DFT results

Compound; Symmetry; System; Functional; Remark; Result
Si2CN4; Aea2; Al on C's site; DD-RSH-CAM; this method missed its lab check on levels; "zero-phonon line (ZPL) for electron capture at q = 0 4.31 eV; structural relaxation energy after a defect of charge 0 captures an electron 1.31 eV; ⟨ħω⟩ (e⁻ capture, initial q = 0) 80 meV; configuration-coordinate crossing-point barrier for electron capture by the 0 charge state 1.71 eV; peak emission energy Eem for electron capture at charge 0 (if radiative) 3.00 eV; FWHM at 300 K of the luminescence from electron capture by a centre of charge 0 0.80 eV"
bare TiN(100); -; reaction benzaldehyde → C7H5O* + H* (by C-H scission, on the surface's metal atoms), 1.16 nm² cell; RPBE//r²SCAN+rVV10; "not checked against measurements; the product is barely a minimum"; reaction energy with the products still adsorbed, referenced to the separated reactants 1.54 eV
monoclinic (P21/c) HfO2 where Y occupies 12.5% of the cation sites and F occupies 6.25% of the anion sites; -; σ = 0, single SQS configuration, Hf28Y4O60F4; r²SCAN+rVV10; not checked against measurements; theoretical band gap (counting any defect levels) 4.70 eV
α-cristobalite SiO2(101) with 4.9 single silanols per nm²; -; "O atom (in C4H11OSi; bonded to C and Si; accepting 2 H bonds from O) of the adsorbed product of the step O-H* + SiMe3(OEt) → O-SiMe2(OEt)* + CH4, coverage 0.61 per nm²"; r²SCAN on r²SCAN+rVV10 geometries; the product may have lower forms; "net Bader charge of the oxygen atom in the ground state -1.38 e; QTAIM charge of O in the presence of the core hole, including the hole's charge -0.80 e; number of electrons gained by the adsorbate on core-hole formation from Bader analysis, which overestimates the charge transfer 0.12"
thermal atomic layer deposition of Ir by sequential exposure of Ir(111) to (η⁵-C₅H₅)Ir(C₂H₄)₂ and O2; -; doses: 10 Pa for 2 s then 100 Pa for 10 s, with 5 s purges; a mean-field microkinetic model on optB88-vdW//rev-vdW-DF2 (worse than guessing on published processes); "this model missed its lab check; the model has no sink for the precursor's carbon, so any that stays limits growth"; bottom of the ALD process temperature window, scan of 50–400 °C 250 °C
gas-phase reaction TiCl3(NEtMe) → TiCl3 + NEtMe; -; -; a collision-limit estimate on ωB97M-V//PBE0-D3(BJ); "not checked against measurements; unsure, as CCSD(T) disagrees"; "log10 of an upper bound on the high-pressure rate constant in s⁻¹ at 200 °C -11.6; log10 of an upper bound on the high-pressure rate constant in s⁻¹ at 300 °C -6.2; log10 of an upper bound on the high-pressure rate constant in s⁻¹ at 400 °C -2.5"
gaseous AlH2; -; name: aluminium dihydride; r²SCAN-D4//ωB97X-D3(BJ); not checked against measurements; "IP_vert 8.05 eV; E(neutral) − E(anion) with both at the neutral equilibrium geometry 0.58 eV; adiabatic electron affinity (AEA) 0.93 eV; first VDE of the corresponding monoanion 1.19 eV"
dissociation of adsorbed cyclo[CH(SiI2)CHCHCHCH] into adsorbed Cp and SiI2 on the Si-terminated (10-11) surface of hexagonal MoSi2; -; -; RPBE//rev-vdW-DF2; the surface itself rearranges; reaction barrier measured from the adsorbed reactant 0.78 eV
cubic diamond (carbon); -; substitutional cerium dopant (Ce_C), uncharged; PBEsol (partly with r²SCAN force constants) + T-matrix and Boltzmann transport; "the same calculation in r2SCAN missed its lab check; from a small supercell, whose images affect the defect strongly"; "lattice thermal conductivity (LTC) with 1 × 10^17 defects/cm^3 at T = 300 K 2280 W m⁻¹ K⁻¹; κ_lat(300 K) at a defect concentration of 1×10¹⁸ cm⁻³ 2090 W m⁻¹ K⁻¹; kL (300 K, defect conc. 1e19 cm⁻³) 1350 W m⁻¹ K⁻¹; phonon thermal conductivity at 300 K and a defect density of 1 × 10²⁰ cm⁻³ 380 W m⁻¹ K⁻¹"
amorphous In-Ga-Zn oxide (In:Ga:Zn = 5:1:6); -; O atom (neighbours In at 2.14 Å (which has 6 O), In at 2.20 Å (5 O), In at 2.21 Å (6 O)), defect-free, quenched sample 2, 1 eV broadening, energy scale calibrated to ZnO's measured peak; r²SCAN with a full core hole; "such values missed their lab check; a learned potential made the glass"; "rising-edge energy at 0.25 Mb in the O K-edge absorption spectrum 531.12 eV; spectral centroid Ec of the oxygen K-edge absorption in the range 528 to 548 eV 538.06 eV; position of the 1st of 2 absorption peaks at the O K edge 532.9 eV; hν at the 2nd of 2 O K-edge absorption maxima 537.3 eV"
gaseous GaH3(OH2)⁺; -; doublet, cation of: aquatrihydridogallium; ωB97X-D3(BJ); -; maximum bond angle θ(H-Ga-O) 105 deg
one N atom replacing one O atom in a-InGaZnO4 cooled at a rate of 270 K ps⁻¹; -; -; HSE06 (relaxed in HSE06); "a learned potential made the glass; not checked against measurements, and a related check on crystals missed; the sites that gave a value needn't be typical"; "standard deviation across sites of the reaction energy ΔE for V_O (q = 0) + ½N2 → filled vacancy (q = -1) at EF = E_CBM 0.54 eV; standard deviation across sites of the reaction energy ΔE for V_O (q = +2) + ½N2 → filled vacancy (q = -1) at EF = E_CBM 0.93 eV"
gallium monoarsenide (GaAs); F-43m, No. 216; H_i at the (111) ESF, +1 charge state, referenced to its preferred bulk site on the energetically favored side of the polar fault; r²SCAN (VASP); "not checked against measurements; uncertain by about 0.005 eV from the potential step across the fault"; "relative defect energy ΔE at a site neighbouring 1 As, 8.2 Å from the fault mid-plane on the cation-face side 0.003 eV; site energy at 9.3 Å from the fault center toward the anion face, next to 1 As 0.516 eV"
amorphous Al2O3 film surface with an areal OH density of 7.2/nm²; -; "reaction Ru(tmm)(CO)3 → Ru(tmm)(CO)2* + CO (Ru(tmm)(CO)3 = tricarbonyl(trimethylenemethane)ruthenium) at a full inhibitor layer of aniline (bound by aniline + OH* → C6H6N* + H2O; 4.5 per nm²), 1.11 nm² periodic slab, gas held at 10 Pa"; transition-state theory on HSE06-D3(BJ)//r²SCAN+rVV10; "not checked against measurements; a surface atom is drawn up, over an unknown barrier; from a constrained structure, not a true saddle; one patch of a glass that a learned potential made; the slab has a lower form; with estimated vibrations"; "Arrhenius activation energy of the reaction from the adsorbed state at 250 °C 6.77 eV; log k (base 10, k in s⁻¹) for the surface reaction from the adsorbed state at 250 °C -51.8; log10 of the fraction of impinging molecules that react at 250 °C -65.6"
electron-induced heterolytic cleavage SiF3(NH3) → SiF2(NH3)⁺ + F⁻ in the gas phase; -; -; PBE0-D3(BJ)//ωB97X-D3(BJ); not checked against measurements; thermodynamic energy threshold E_thr at 0 K 8.93 eV
the reaction CHCHCHC* + O* → CCHCHC* + OH* on Mo(110); -; -; optB88-vdW//rev-vdW-DF2; not checked against measurements; reaction energy with each species adsorbed separately 0.82 eV